We ran DFT-HSE06 on Er4Sb3 (I-43d) (remark: 4f levels left out) and found that its calculated band gap Eg is 0.00 eV.

When YCo3B2 (P6/mmm) (double counting: fixed, kelvin: 600) is calculated with r²SCAN+DMFT at 600 K with a fixed double counting, paramagnetic, the band gap of the paramagnetic state from DMFT is 0.0 eV. When YCo3B2 (P6/mmm) is measured, the band gap is 0 eV (a metal, no gap).

When an interstitial hydrogen atom in Y2PtZn (P21/m) is calculated with DFT-r2SCAN, the Eb of one added H atom is 0.45 eV, the excess volume of the cell with one added H atom over the pristine cell is -0.4 Å3 and the net cell magnetic moment change ΔM for one added H atom is 0.00 μB.

We ran r²SCAN, against HSE06's band edges on a substitutional lead impurity at the calcium site in CaTi2O5 (Pmmn) and found that its donor ionization energy is 3.29 eV and its deepest defect level measured from the nearest band edge is 1.54 eV.

When Zn2InPN4 (Pc) is calculated with r²SCAN+rVV10, the B0 is 180 GPa.

We ran r²SCAN, with the LDA for the positron on ScHf5N5 (C2/m) (remark: may be too short) and found that its defect-free positron lifetime τ_bulk is 106 ps.

When the (001) Ag2Te2S surface (C2/m) is calculated with BEEF-vdW, on RPBE's structures (remark: relaxed again to a c axis 28% longer than its try's), the E_ads(H) from BEEF-vdW is 0.07 eV, the E_ads(S) from BEEF-vdW is 0.39 eV and the BEEF-vdW adsorption energy difference (H minus S) is -0.32 eV.

When Sr2Ag2Sn (C2/c) is calculated with DFT-r2SCAN, the mean atomic volume is 27.8 Å3/atom.